{"compound": "Si–O bond cleavage in Si(OH)2F-OSiH3 (a cluster model of SiO2) by F⁻ in aqueous solution", "system": "4 further explicit waters, etchant at 1 mol/L, associative path", "method": "LC-ωPBE-D3(BJ)/SMD//B3LYP-D4", "remark": "this method missed its lab check", "maximum Gibbs energy rise from the reactants or any minimum to a later transition state at 25 °C [kJ mol⁻¹]": 68.9, "per-bond log10 TST rate (rate in s⁻¹) for 1 M etchant at T = 25 °C": 0.7}
{"compound": "H3O⁺-assisted cleavage of the Si–O bond by HF in water for the Si(OH)3-OSi(OSiH3)3 cluster model of SiO2", "system": "3 further explicit waters, etchant at 1 mol/L, its parts already together, an alternative to the lowest path found, associative path", "method": "ωB97M-V/SMD//B3LYP-D4", "remark": "this method missed its lab check", "maximum Gibbs energy rise from the reactants or any minimum to a later transition state at 25 °C [kJ mol⁻¹]": 62.3}
{"compound": "the aqueous cleavage of the Si-H bond of Si(SiH3)3-H (a cluster model of silicon) by HF2⁻", "system": "4 further explicit waters, etchant at 1 mol/L, an alternative to the lowest path found, direct path with no adduct", "method": "LC-ωPBE-D3(BJ)/SMD//B3LYP-D4", "remark": "this method missed its lab check", "maximum Gibbs energy rise from the reactants or any minimum to a later transition state at 25 °C [kJ mol⁻¹]": 89.3}
{"compound": "oxidative attack of H2O2 on the Si–Ge bond of the SiH2(GeH3)–GeH3 cluster model of SiGe in water", "system": "no further explicit waters, etchant at 1 mol/L, one-step oxidation", "method": "DLPNO-CCSD(T)/CBS//B3LYP-D4 plus ωB97M-V/SMD solvation", "remark": "this method missed its lab check; another saddle is lower in this method; ωB97M-V's barriers for Ge and SiGe are far above those from measured etch rates", "maximum Gibbs energy rise from the reactants or any minimum to a later transition state at 25 °C [kJ mol⁻¹]": 173.7, "per-bond log10 TST rate (rate in s⁻¹) for 1 M etchant at T = 25 °C": -17.6}
{"compound": "aqueous-phase scission of the zinc–sulfur bond in Zn(OH)(H2O)2-SH (a molecular model for ZnS) by H3PO4", "system": "3 further explicit waters, etchant at 1 mol/L, an alternative to the lowest path found, a path on which the metal first binds the new group", "method": "ωB97M-V/SMD//B3LYP-D4", "remark": "this method missed its lab check; the metal has fewer neighbors than in many solids, so may react far more easily than its film; the metal may hold too few waters; ωB97M-V's barriers on metals are below measured ones", "maximum Gibbs energy rise from the reactants or any minimum to a later transition state at 25 °C [kJ mol⁻¹]": 66.3}
{"compound": "aqueous cleavage of the Si-Si bond of Si(OH)3-SiH2BH3⁻ (a cluster model of boron-doped silicon) by water", "system": "3 further explicit waters, in pure water, an alternative to the lowest path found, direct path with no adduct", "method": "ωB97M-V/C-PCM//B3LYP-D4", "remark": "this method missed its lab check", "maximum Gibbs energy rise from the reactants or any minimum to a later transition state at 25 °C [kJ mol⁻¹]": 171.6}
{"compound": "aqueous-phase scission of the silicon–oxygen bond in SiF3-OSi(OH)3 (a molecular model for SiO2) by H3PO4", "system": "1 further explicit water, etchant at 1 mol/L, an alternative to the lowest path found, associative path", "method": "PBE0-D3(BJ)/SMD//B3LYP-D4", "remark": "this method missed its lab check; rough, as a constrained structure stands in for a saddle", "maximum Gibbs energy rise from the reactants or any minimum to a later transition state at 25 °C [kJ mol⁻¹]": 50.4}
{"compound": "oxidation of Ge(OH)3–SiH3 (SiGe model cluster) at the Ge–Si bond by CH3COOOH(aq)", "system": "3 further explicit waters, etchant at 1 mol/L, an alternative to the lowest path found, multistep oxidation", "method": "ωB97M-V/SMD//B3LYP-D4", "remark": "this method missed its lab check; ωB97M-V's barriers for Ge and SiGe are far above those from measured etch rates", "maximum Gibbs energy rise from the reactants or any minimum to a later transition state at 25 °C [kJ mol⁻¹]": 68.2}
{"compound": "the aqueous cleavage of the Si-O bond of Si(CH3)2-O in the ring Si(CH3)2O(SiH2O)3 (a cluster model of a low-k organosilicate) by water", "system": "3 further explicit waters, in pure water, an alternative to the lowest path found, associative path", "method": "r2SCAN-D4/SMD//B3LYP-D4", "remark": "this method missed its lab check", "maximum Gibbs energy rise from the reactants or any minimum to a later transition state at 25 °C [kJ mol⁻¹]": 128.6}
{"compound": "aqueous reaction Si(NH2)(OH)2-NH2 + HF + HCl (Si–N cleavage, silicon nitride cluster model)", "system": "3 further explicit waters, etchant at 1 mol/L, its parts already together, an alternative to the lowest path found, associative path", "method": "ωB97M-V/C-PCM//B3LYP-D4", "remark": "this method missed its lab check; ωB97M-V's Si-N barriers are far below those from measured etch rates", "maximum Gibbs energy rise from the reactants or any minimum to a later transition state at 25 °C [kJ mol⁻¹]": 47.2}
{"compound": "Si-H bond oxidation of Si(OH)3-H by H2O2 together with F⁻ in water", "system": "3 further explicit waters, etchant at 1 mol/L, its parts already together, multistep oxidation", "method": "ωB97M-V/SMD//B3LYP-D4", "remark": "this method missed its lab check; probably too high, as this functional overestimates saddles with a long O-O bond", "maximum Gibbs energy rise from the reactants or any minimum to a later transition state at 25 °C [kJ mol⁻¹]": 103.1, "base-10 logarithm of the per-bond Eyring rate in s⁻¹ at 25 °C and a pre-associated etchant concentration of 1 mol L⁻¹": -5.3}
{"compound": "aqueous Ti(OH)3-OTi(OH)3 + OH⁻ reaction (Ti–O cleavage, TiO2 cluster model)", "system": "no further explicit waters, etchant at 1 mol/L, hydrolysis", "method": "r2SCAN-D4/SMD//B3LYP-D4", "remark": "this method missed its lab check; the metal has fewer neighbors than in many solids, so may react far more easily than its film; the metal may hold too few waters; with so few waters the barrier may be far off; ωB97M-V's barriers on metals are below measured ones; forms with a further bridge, which can be much lower, were left out", "maximum Gibbs energy rise from the reactants or any minimum to a later transition state at 25 °C [kJ mol⁻¹]": 35.5, "per-bond log10 TST rate (rate in s⁻¹) for 1 M etchant at T = 25 °C": 6.6}